Calculated properties

Ni2AuGa (P4/mmm, tetragonal), +2.4% biaxial strain in the (001) plane, other dimensions held by WC → calculated electronic band gap 0.00 eV